Calculated properties

We ran r²SCAN+rVV10 on monoclinic KSrBi(BO3)2 (space group P2_1/m, #11) and found that its energy of the next band above the CBM at the same k-point, relative to the CBM is 0.08 eV, its smallest energy separation to the next band among states near the valence band maximum is 0.13 eV, its m_h* along the lightest direction is 1.18 m_0, its effective hole mass m_h* along the direction of largest mass is 5.82 m_0, its splitting between the spin-up and spin-down valence band maxima is 0.00 eV and its energy separation to the next band at the valence band maximum is 0.66 eV. When Ti2AuB (space group Cmcm) is calculated with r2SCAN, the mass density is 9.22 g/cm^3, the energy above the convex hull of competing phases is 48 meV per atom, the atomization energy per atom is 5.39 eV per atom and the density of states at the Fermi energy is 0.50 per eV per atom. We ran r²SCAN+rVV10 on the (11-2) triclinic Sr16Ge3As2Te7 surface (space group P1, #1) (remark: perhaps lowered by a distortion) and found that its γ_surf is 0.70 J m⁻². When the (001) surface of NaCrTiO4 (space group P21/m) is calculated with r2SCAN, the γ_surf is 0.61 J m⁻². When Hf3Zr5N2 (space group Ibam) is calculated with r2SCAN, the volume is 18.8 Å³ per atom. When the N_O defect in monoclinic ordered Hf0.5Zr0.5O2 (space group P2_1, #4) is calculated with r²SCAN, against HSE06's band edges, the classical capture barrier is 1.42 eV and the acceptor-related photoluminescence band maximum ħω_max is 2.46 eV. We ran r2SCAN on cubic Sc6Al2N (space group Fm-3m, #225) (remark: the magnetic order is undecided) and found that its net spin moment is 0.09 Bohr magnetons per atom. We ran r2SCAN on orthorhombic Na5AlO4 (pentasodium aluminate) (space group Pmmn, #59) and found that its mass density is 2.52 g/cm^3, its energy above the convex hull of competing phases is 7 meV per atom and its atomization energy per atom is 4.01 eV per atom. We ran r2SCAN on RbZn2GaSe3S (space group C2/c) and found that its net spin moment is 0.00 Bohr magnetons per atom. When the (110) surface of Si15C17 (space group P-42m) is calculated with r2SCAN, the ionisation energy is 5.16 eV. When orthorhombic NbBC (space group Cmcm, #63) is calculated with r2SCAN, the shear modulus is 204 GPa and the elastic modulus (E) is 496 GPa. We ran r2SCAN on monoclinic Ni8Ir15Au4 (space group C2/m, #12) and found that its mass density is 18.48 g/cm^3, its energy above the convex hull of competing phases is 73 meV per atom, its atomization energy per atom is 5.78 eV per atom and its density of states at the Fermi energy is 0.93 per eV per atom. We ran r2SCAN on MgCdZnF6 (space group P42nm) and found that its formation energy from the elements is -2.94 eV per atom. We ran G0W0 with spin-orbit coupling on orthorhombic BeGeAs2 (space group Pna2_1, #33) and found that its calculated band gap E_g is 1.22 eV. When orthorhombic Ba2TaAs3 (space group Cmcm, #63) is calculated with r²SCAN+rVV10, the bulk modulus is 53 GPa. We ran r²SCAN+rVV10 on trigonal GaAlS3 (space group P321, #150) and found that its mass density is 3.12 g/cm^3, its energy above the convex hull of competing phases is 32 meV per atom and its atomization energy per atom is 4.21 eV per atom. When trigonal Y4O5Te (space group P-3m1, #164) is calculated with r2SCAN, the formation energy from the elements is -3.46 eV per atom. When monoclinic La3YMg2Te2Se6 (space group P2_1/c, #14) is calculated with r2SCAN, the net spin moment is 0.00 Bohr magnetons per atom. We ran r2SCAN on tetragonal TiCo2Ni (space group P4/mmm, #123) and found that its bulk modulus is 192 GPa. We ran PBEsol on W3Os2SiC (space group Fd-3m) and found that its bulk modulus is 356 GPa. We ran HSE06 on InNbN2 (space group P63/mmc) and found that its calculated smallest direct band-gap energy E_g,dir is 1.57 eV and its bandgap calculated with spin–orbit coupling (SOC) is 0.55 eV. When hexagonal HfTaPd6 (space group P6_3/mmc, #194) is calculated with r2SCAN, the bulk modulus is 211 GPa. When the (110) cubic TaPtAl surface (space group F-43m, #216) is calculated with r2SCAN, the γ_surf is 2.59 J m⁻². We ran r2SCAN on Ba2AgInO4 (space group P4/mmm) and found that its mass density is 6.26 g/cm^3 and its atomization energy per atom is 4.63 eV per atom.